DFT results

r2SCAN+rVV10 predicts that a single PtSe2 sheet placed on a single polar sheet of CuGaP2Se6 (√3×√3 on 1×1 cells, rotated by 30°, the polar layer strained to fit) (remark: not checked against measurements) has a biaxial strain of the CuGaP2Se6 layer of 1.1 %, a magnitude of the electrostatic potential step across a lone CuGaP2Se6 layer on this lattice of 0.354 V and a biaxial strain of the PtSe2 layer of 0.00 %.